Calculations on SO2 adsorbed on Si(100)-(2×1), with one OH and one H on each dimer, and every OH on the same side of the row (coverage 0.85 per nm², reacted: 2 of its O on 1 Si, inserted into a surface bond, and in the surface 1 Si-Si bond opened) with rev-vdW-DF2//r²SCAN+rVV10 (remark: not checked against measurements; other products may be lower) yield a reaction energy for chemisorption from the gas, with reaction at the surface (negative = exothermic) of -1.57 eV.

With rev-vdW-DF2//r²SCAN+rVV10, we obtain for MoOCl₄ on dehydrated amorphous SiO₂ with strained, exposed Si and 1.4 free OH/nm² (coverage 0.69 per nm², reacted: its Mo on 1 O, its O on 1 Si, inserted into a surface bond, and in the surface 1 Si-O bond opened) (remark: the same calculation in r2SCAN+rVV10 missed its lab check; one small patch, and a learned potential made the glass; the surface is metastable, as it has a lower form; other products may be lower) a reaction energy for chemisorption from the gas, with reaction at the surface (negative = exothermic) of -1.31 eV.